Within PET-MAD-S 1.6 (machine-learned potential), WRh2Al3 in #123 is found to have an elastic stiffness coefficient c44 of 129.2 GPa, a Hill-averaged Poisson ratio of 0.279, a polycrystalline P-wave velocity of 5.856 km/s, a S-wave velocity of the polycrystalline material of 3.240 km/s and a θ_D from elastic constants of 447.4 K.
Within PET-OMat-S (machine-learned potential), ZnAlSbTe in #160 is found to have an elastic stiffness coefficient c44 of 23.31 GPa, a Hill-averaged Poisson ratio of 0.262, a polycrystalline P-wave velocity of 4.106 km/s, a S-wave velocity of the polycrystalline material of 2.330 km/s and a θ_D from elastic constants of 248.5 K.
MgTiAuPd in #216 was studied in DFT (PBEsol), where its elastic stiffness coefficient c44 equals 68.60 GPa, its free-carrier plasma energy averaged over all directions equals 4.561 eV, its ⟨ρλ⟩ (orientational average) equals 10.05 10⁻¹⁶ Ω m², its Hill-averaged Poisson ratio equals 0.352, its polycrystalline P-wave velocity equals 4.502 km/s and its S-wave velocity of the polycrystalline material equals 2.151 km/s.
Within SevenNet-0 (machine-learned potential), La5YO9 in #157 is found to have an elastic stiffness coefficient c44 of 48.99 GPa, a Hill-averaged Poisson ratio of 0.375, a polycrystalline P-wave velocity of 4.766 km/s, a S-wave velocity of the polycrystalline material of 2.130 km/s and a θ_D from elastic constants of 282.8 K.
Within DFT (PBEsol), Cs2K2BeSb2 in #166 is found to have an elastic stiffness coefficient c44 of 0.58 GPa.
Within PET-OMat-S (machine-learned potential), LiCu2VS4 in P-42m is found to have an elastic stiffness coefficient c44 of 2.09 GPa, a largest normal-mode wavenumber at the simulation cell's Brillouin-zone center of 467.7 cm⁻¹ and a Hill-averaged Poisson ratio of 0.319.
Within SevenNet-l3i5 (machine-learned potential), CaCd7O8 in #156 is found to have an elastic stiffness coefficient c44 of 20.22 GPa, a Hill-averaged Poisson ratio of 0.404, a polycrystalline P-wave velocity of 4.555 km/s, a S-wave velocity of the polycrystalline material of 1.829 km/s and a θ_D from elastic constants of 239.0 K.
Within r2SCAN meta-GGA, Mg2LuAg in #216 is found to have an elastic stiffness coefficient c44 of 46.91 GPa, a Hill-averaged Poisson ratio of 0.298, a polycrystalline P-wave velocity of 3.859 km/s, a S-wave velocity of the polycrystalline material of 2.072 km/s and a θ_D from elastic constants of 248.6 K.
CsKZn2P2 in #164 was studied in PET-OMat-S (machine-learned potential), where its elastic stiffness coefficient c44 equals 12.94 GPa, its Hill-averaged Poisson ratio equals 0.232, its polycrystalline P-wave velocity equals 4.199 km/s, its S-wave velocity of the polycrystalline material equals 2.481 km/s and its θ_D from elastic constants equals 272.6 K.
VWRuC in #187 was studied in SevenNet-l3i5 (machine-learned potential), where its elastic stiffness coefficient c44 equals 45.13 GPa, its Hill-averaged Poisson ratio equals 0.404, its polycrystalline P-wave velocity equals 5.495 km/s, its S-wave velocity of the polycrystalline material equals 2.201 km/s and its θ_D from elastic constants equals 321.1 K.
Within PET-MAD-S 1.6 (machine-learned potential), Ta2NbSb in #131 is found to have an elastic stiffness coefficient c44 of 65.00 GPa, a Hill-averaged Poisson ratio of 0.274, a polycrystalline P-wave velocity of 4.567 km/s, a S-wave velocity of the polycrystalline material of 2.550 km/s and a θ_D from elastic constants of 320.6 K.
Within DFT-LDA, MgPd2Ga in #225 is found to have an elastic stiffness coefficient c44 of 78.13 GPa and a Hill-averaged Poisson ratio of 0.406.
LaLuCN2O2 in #156 was studied in SevenNet-l3i5 (machine-learned potential), where its elastic stiffness coefficient c44 equals 16.52 GPa, its Hill-averaged Poisson ratio equals 0.386, its polycrystalline P-wave velocity equals 4.963 km/s, its S-wave velocity of the polycrystalline material equals 2.137 km/s and its θ_D from elastic constants equals 291.8 K.
hafnon (hafnium silicate) was studied in DFT (PBEsol), where its elastic stiffness coefficient c44 equals 112.2 GPa, its Hill-averaged Poisson ratio equals 0.296, its polycrystalline P-wave velocity equals 7.394 km/s, its S-wave velocity of the polycrystalline material equals 3.981 km/s and its θ_D from elastic constants equals 600.7 K.
Within PET-OMAD-S (machine-learned potential), CaHfSb in #129 is found to have an elastic stiffness coefficient c44 of 30.13 GPa, a Hill-averaged Poisson ratio of 0.279, a polycrystalline P-wave velocity of 3.722 km/s, a S-wave velocity of the polycrystalline material of 2.060 km/s and a θ_D from elastic constants of 232.6 K.
Within PET-OMAD-S (machine-learned potential), TaNbCu3Ti3 in P4mm is found to have an elastic stiffness coefficient c44 of 61.40 GPa and a Hill-averaged Poisson ratio of 0.403.
Within SevenNet-0 (machine-learned potential), BaZn2GaSn in #107 (remark: doubtful: it relaxed to a cell whose proportions differ from the given one's by over 8%) is found to have an elastic stiffness coefficient c44 of 8.38 GPa, a Hill-averaged Poisson ratio of 0.389, a polycrystalline P-wave velocity of 2.814 km/s, a S-wave velocity of the polycrystalline material of 1.202 km/s and a θ_D from elastic constants of 139.3 K.
Cd7S2Se3Te2 in #160 was studied in DFT (PBEsol), where its elastic stiffness coefficient c44 equals 12.81 GPa, its Hill-averaged Poisson ratio equals 0.364, its polycrystalline P-wave velocity equals 3.549 km/s, its S-wave velocity of the polycrystalline material equals 1.643 km/s and its θ_D from elastic constants equals 179.9 K.
Mg3Cd2HgTe6 in #156 was studied in PET-MAD-S 1.6 (machine-learned potential), where its elastic stiffness coefficient c44 equals 11.48 GPa, its Hill-averaged Poisson ratio equals 0.336, its polycrystalline P-wave velocity equals 3.301 km/s, its S-wave velocity of the polycrystalline material equals 1.640 km/s and its θ_D from elastic constants equals 168.1 K.
Ca3EuSn8 in #164 was studied in PET-OMat-S (machine-learned potential), where its elastic stiffness coefficient c44 equals 23.40 GPa, its largest normal-mode wavenumber at the simulation cell's Brillouin-zone center equals 164.1 cm⁻¹, its energy relative to the composition-weighted average of CaSn2 and EuSn2 in their P-3m1 forms equals 4.758 meV atom⁻¹, its Hill-averaged Poisson ratio equals 0.319, its polycrystalline P-wave velocity equals 3.159 km/s and its S-wave velocity of the polycrystalline material equals 1.627 km/s.
KGaSi in P63/mmc was studied in PET-MAD-S 1.6 (machine-learned potential), where its elastic stiffness coefficient c44 equals 17.61 GPa, its Hill-averaged Poisson ratio equals 0.188, its polycrystalline P-wave velocity equals 5.105 km/s, its S-wave velocity of the polycrystalline material equals 3.164 km/s and its θ_D from elastic constants equals 348.2 K.
Cd3BeS3Te in #156 was studied in PET-OMAD-S (machine-learned potential), where its elastic stiffness coefficient c44 equals 12.96 GPa and its Hill-averaged Poisson ratio equals 0.414.
ordered Zn0.8Cd0.2S in #119 was studied in PET-OMAD-S (machine-learned potential), where its elastic stiffness coefficient c44 equals 40.02 GPa, its Hill-averaged Poisson ratio equals 0.322, its polycrystalline P-wave velocity equals 5.036 km/s, its S-wave velocity of the polycrystalline material equals 2.581 km/s and its θ_D from elastic constants equals 315.9 K.
K2PbSnAs2 in #156 was studied in PET-OMat-S (machine-learned potential), where its elastic stiffness coefficient c44 equals 11.57 GPa, its Hill-averaged Poisson ratio equals 0.260, its polycrystalline P-wave velocity equals 2.840 km/s, its S-wave velocity of the polycrystalline material equals 1.617 km/s and its θ_D from elastic constants equals 165.5 K.
Mg6PtGa2 in P-62m was studied in PET-OMat-S (machine-learned potential), where its elastic stiffness coefficient c44 equals 26.10 GPa, its Hill-averaged Poisson ratio equals 0.271, its polycrystalline P-wave velocity equals 4.512 km/s, its S-wave velocity of the polycrystalline material equals 2.530 km/s and its θ_D from elastic constants equals 311.3 K.
CsAg2CeCl6 in #146 was studied in MACE-MPA-0 (machine-learned potential), where its elastic stiffness coefficient c44 equals 2.55 GPa, its Hill-averaged Poisson ratio equals 0.421, its polycrystalline P-wave velocity equals 2.490 km/s, its S-wave velocity of the polycrystalline material equals 0.922 km/s and its θ_D from elastic constants equals 99.62 K.
Within PET-OMat-S+D3(BJ) (machine-learned potential), CdZn3S3Se in #160 is found to have an elastic stiffness coefficient c44 of 22.88 GPa, a Hill-averaged Poisson ratio of 0.326, a polycrystalline P-wave velocity of 4.712 km/s, a S-wave velocity of the polycrystalline material of 2.393 km/s and a θ_D from elastic constants of 286.9 K.
NbAg5 in #123 was studied in MACE-MPA-0 (machine-learned potential), where its elastic stiffness coefficient c44 equals 41.88 GPa, its Hill-averaged Poisson ratio equals 0.388, its polycrystalline P-wave velocity equals 3.589 km/s, its S-wave velocity of the polycrystalline material equals 1.534 km/s and its θ_D from elastic constants equals 197.4 K.
K2Ag2SeTe in P-6m2 was studied in PET-OMAD-S (machine-learned potential), where its elastic stiffness coefficient c44 equals 11.27 GPa, its Hill-averaged Poisson ratio equals 0.264, its polycrystalline P-wave velocity equals 3.106 km/s, its S-wave velocity of the polycrystalline material equals 1.760 km/s and its θ_D from elastic constants equals 189.8 K.
BaMg2P2O8 in #148 was studied in SevenNet-0 (machine-learned potential), where its elastic stiffness coefficient c44 equals 36.08 GPa, its Hill-averaged Poisson ratio equals 0.218, its polycrystalline P-wave velocity equals 5.597 km/s, its S-wave velocity of the polycrystalline material equals 3.360 km/s and its θ_D from elastic constants equals 474.9 K.
Within PET-OMAD-S (machine-learned potential), TiAlC2 in P4/mmm is found to have an elastic stiffness coefficient c44 of 45.49 GPa, a Hill-averaged Poisson ratio of 0.353, a polycrystalline P-wave velocity of 9.362 km/s, a S-wave velocity of the polycrystalline material of 4.462 km/s and a θ_D from elastic constants of 697.6 K.
Within PET-MAD-S 1.6 (machine-learned potential), ordered Mg0.25Hg0.75S in #115 is found to have an elastic stiffness coefficient c44 of 21.99 GPa, a Hill-averaged Poisson ratio of 0.382, a polycrystalline P-wave velocity of 3.459 km/s, a S-wave velocity of the polycrystalline material of 1.510 km/s and a θ_D from elastic constants of 173.1 K.